{"formula": "Cu2CdSiSe4", "sg": "Pmn21", "xc": "HISS", "theoretical width of the largest electronic gap close to EF [eV]": 2.048, "theoretical energy separation between the highest filled and lowest empty states [eV]": 2.048}
{"formula": "MgZrTa2O8", "sg": "P2", "case": "neutral Ta-site vacancy (site 1 of 2), 24-atom simulation cell", "xc": "DD-r²SCANH", "remark": "doubtful", "theoretical width of the largest electronic gap close to EF [eV]": 2.103}